First-principles data

YPdGa (Pnma, No. 62), Ga–Pd antisite pair, charge: 0 by r²SCAN -> energy cost of swapping two nearby atoms 0.57 eV
LiSr3IrO6 (C2/c), Li and Sr on each other's sites, charge: 0 by r²SCAN -> energy cost of swapping two nearby atoms 1.98 eV
Ba$_2$NiCuP$_2$ (P-6m2, No. 187), Cu–Ni antisite pair, charge: 0 by r²SCAN -> energy cost of swapping two nearby atoms -0.08 eV
TiV$_3$N$_4$ (Pm-3m, No. 221), Ti–V antisite pair, charge: 0 by r²SCAN -> energy cost of swapping two nearby atoms 0.08 eV